First-principles data

[HSE06] InGaZnO4 in P2/m, N on O's site next to N on O's site, with its cations ordered, in its lowest form at each charge (remark: the supercell may bias an open shell's anisotropy; its two charges lie on unlike sites or axes; not checked against measurements): transition level above the valence band top at a hydrostatic volume change of -1.5% (+1/-1) = 2.178 eV, transition level above the valence band top at -2% biaxial strain in the (001) plane (+1/-1) = 2.369 eV, transition level above the valence band top at -1% strain under uniaxial stress along [100] (+1/-1) = 2.177 eV, transition level above the valence band top at +1% strain under uniaxial stress along [100] (+1/-1) = 2.196 eV
[HSE06] wurtzite BeO in P63mc, #186, defect pair of hydrogen at an interstitial site and the oxygen vacancy (H(i)–V(O)), most stable configuration of each charge state (remark: not checked against measurements): transition level above the valence band top at a hydrostatic volume change of -1.5% (-1/-3) = 8.540 eV, transition level above the valence band top at a hydrostatic volume change of +1.5% (-1/-3) = 8.278 eV, transition level above the valence band top at -2% biaxial strain in the (001) plane (-1/-3) = 8.521 eV, transition level above the valence band top at +2% biaxial strain in the (001) plane (-1/-3) = 8.171 eV, transition level above the valence band top at -1% strain under uniaxial stress along [100] in the most favourable orientation (-1/-3) = 8.409 eV, transition level above the valence band top at +1% strain under uniaxial stress along [100] in the most favourable orientation (-1/-3) = 8.348 eV
[HSE06] zinc-blende Si0.5Ge0.5 in F-43m, #216, rhodium dopant on a silicon site (RhSi), ordered alloy, lowest-energy configuration for each charge state (remark: the same atoms are lower as another defect; not checked against measurements): transition level above the valence band top at a hydrostatic volume change of -1.5% (+1/0) = 0.503 eV, transition level above the valence band top at a hydrostatic volume change of +1.5% (+1/0) = 0.506 eV, transition level above the valence band top at -2% biaxial strain in the (001) plane in the most favourable orientation (+1/0) = 0.277 eV, transition level above the valence band top at +2% biaxial strain in the (001) plane in the most favourable orientation (+1/0) = 0.263 eV, transition level above the valence band top at -1% strain under uniaxial stress along [110] in the most favourable orientation (+1/0) = 0.405 eV, transition level above the valence band top at +1% strain under uniaxial stress along [110] in the most favourable orientation (+1/0) = 0.401 eV
[HSE06] m-HfO2, selenium dopant on an oxygen site (SeO), most stable configuration of each charge state (remark: the supercell may bias an open shell's anisotropy; not checked against measurements): transition level above the valence band top at a hydrostatic volume change of -1.5% (0/-1) = 5.562 eV, transition level above the valence band top at a hydrostatic volume change of +1.5% (0/-1) = 5.464 eV, transition level above the valence band top at -2% biaxial strain in the (001) plane (0/-1) = 5.583 eV, transition level above the valence band top at +2% biaxial strain in the (001) plane (0/-1) = 5.460 eV, transition level above the valence band top at -1% strain under uniaxial stress along [100] (0/-1) = 5.562 eV, transition level above the valence band top at +1% strain under uniaxial stress along [100] (0/-1) = 5.451 eV
[HSE06] zinc oxide (ZnO), defect pair of the zinc vacancy and a fluorine dopant on an oxygen site (VZn–FO), most stable configuration of each charge state (remark: not checked against measurements): transition level above the valence band top at a hydrostatic volume change of -1.5% (0/-1) = 0.770 eV, transition level above the valence band top at a hydrostatic volume change of +1.5% (0/-1) = 0.821 eV, transition level above the valence band top at -2% biaxial strain in the (001) plane (0/-1) = 0.761 eV, transition level above the valence band top at +2% biaxial strain in the (001) plane (0/-1) = 0.826 eV, transition level above the valence band top at -1% strain under uniaxial stress along [100] in the most favourable orientation (0/-1) = 0.779 eV, transition level above the valence band top at +1% strain under uniaxial stress along [100] in the most favourable orientation (0/-1) = 0.787 eV
[HSE06] diamond cubic Si in Fd-3m, Al on Si's site next to In on Si's site, in its lowest form at each charge (remark: the pair may not be bound; a charge isn't stable at this strain): transition level above the valence band top at a hydrostatic volume change of -1.5% (-1/-2) = 1.137 eV, transition level above the valence band top at -2% biaxial strain in the (001) plane in the most favourable orientation (-1/-2) = 1.059 eV, transition level above the valence band top at +2% biaxial strain in the (001) plane in the most favourable orientation (-1/-2) = 0.988 eV, transition level above the valence band top at -1% strain under uniaxial stress along [110] in the most favourable orientation (-1/-2) = 1.097 eV, transition level above the valence band top at +1% strain under uniaxial stress along [110] in the most favourable orientation (-1/-2) = 1.127 eV
[HSE06] α-quartz SiO2 in P3221, #154, defect pair of copper at an interstitial site and a carbon dopant on a silicon site (Cu(i)–C(Si)), most stable configuration of each charge state (remark: the supercell may bias an open shell's anisotropy; not checked against measurements): transition level above the valence band top at a hydrostatic volume change of -1.5% (+2/+1) = 1.999 eV, transition level above the valence band top at a hydrostatic volume change of +1.5% (+2/+1) = 2.095 eV, transition level above the valence band top at -2% biaxial strain in the (001) plane (+2/+1) = 1.931 eV, transition level above the valence band top at -1% strain under uniaxial stress along [100] in the most favourable orientation (+2/+1) = 2.027 eV, transition level above the valence band top at +1% strain under uniaxial stress along [100] in the most favourable orientation (+2/+1) = 2.057 eV
[HSE06] beta-Si3N4, silicon on the nitrogen site (SiN), most stable configuration of each charge state (remark: the supercell may bias an open shell's anisotropy; not checked against measurements): transition level above the valence band top at a hydrostatic volume change of -1.5% (+2/+1) = 0.239 eV, transition level above the valence band top at a hydrostatic volume change of +1.5% (+2/+1) = 0.205 eV, transition level above the valence band top at -2% biaxial strain in the (001) plane (+2/+1) = 0.305 eV, transition level above the valence band top at +2% biaxial strain in the (001) plane (+2/+1) = 0.153 eV, transition level above the valence band top at -1% strain under uniaxial stress along [100] in the most favourable orientation (+2/+1) = 0.279 eV, transition level above the valence band top at +1% strain under uniaxial stress along [100] in the most favourable orientation (+2/+1) = 0.258 eV